First-principles data

* Ba$_2$NbO$_6$Ti (P4/mmm): optB88-vdW mean density of states in a window of roughly ±0.4 eV centred on E$_F$ 0.207 states/eV per atom